Task: estimate the HSE06 result for Ru2OsP12 [P1].
Answer: median of the energy distribution of optical transitions 5.072 eV

Q: What does LDA give for Ba2Sr2SnS5 [Cm]?
A: The median of the energy distribution of optical transitions is 4.384 eV.

Q: What does r2SCAN give for BeHg3S4 [P-43m]?
A: The median of the energy distribution of optical transitions is 4.689 eV.

Task: estimate the PBEsol result for ordered GeMgS1.5Te0.5 [Cm].
Answer: median of the energy distribution of optical transitions 2.945 eV

Task: estimate the PBE0 result for ordered Al0.5Ga0.5Te0.25Se0.25S0.5 [Cm].
Answer: median of the energy distribution of optical transitions 6.582 eV

Task: estimate the mBJ result for ordered ScTa0.5Nb0.5O4 [P2].
Answer: median of the energy distribution of optical transitions 8.163 eV

Task: estimate the HSE06 result for ScNbO4 [Cmcm].
Answer: median of the energy distribution of optical transitions 9.814 eV

Task: estimate the HSE06 result for Lu3ScIn2F14 [Imm2].
Answer: median of the energy distribution of optical transitions 10.66 eV

Q: What does HSE06 give for HfTi2GeO8 [Cmmm]?
A: The median of the energy distribution of optical transitions is 8.427 eV.

Q: What does LDA give for BeAg2SiTe2Se2 [C2]?
A: The median of the energy distribution of optical transitions is 3.985 eV.

Task: estimate the PBEsol result for Lu4Te3SO3 [C2] (remark: doubtful: the k-mesh, or the interpolation on it, may be too coarse).
Answer: median of the energy distribution of optical transitions 1.671 eV

Task: estimate the HSE06 result for FeOs3In12 [Amm2].
Answer: median of the energy distribution of optical transitions 3.482 eV